| crystal | system | theory | remark | result |
|---|---|---|---|---|
| isolated slab with 6 metal-atom layers built from bulk P42/nmc ZrO2 in the (101) orientation | indexed on a 3.6 × 3.6 × 5.2 Å cell, with 2 H2O taken up on each face, doped with 1 Ge for Zr per 45 Å² cell, dopants in the second cation layer | PBEsol on r²SCAN+rVV10 geometries | not checked against measurements | solution energy E_sol of Ge from rutile-type GeO2, with release of monoclinic ZrO2 -0.202 eV per Ge |
| free-standing Hf0.5Zr0.5O2 slab (parent phase: monoclinic P21/c, orientation: (001), cation layers: 6) | Hf and Zr in alternate planes, 2×1 cell, bare, doped with 1 Ge for Hf per 53 Å² cell, dopants in the second cation layer at the face with the lower vacuum level before doping | one-shot HSE06 on r²SCAN+rVV10 orbitals and geometries | not checked against measurements | solution energy E_sol of Ge from rutile-type GeO2, with release of monoclinic HfO2 0.519 eV per Ge |
| isolated slab of 6 cation layers cleaved from bulk rutile SnO2 (P42/mnm) along the (110) plane | 2×1 cell, bare, doped with 1 Ge for Sn per 43 Å² cell, dopants in the second cation layer | r²SCAN+rVV10 | not checked against measurements | solution energy (taking up rutile GeO2 and giving off rutile SnO2) 0.517 eV per Ge; ΔE_vac(doped) − ΔE_vac(undoped) with ΔE_vac taken as dopant-side face minus far face 0.08 eV |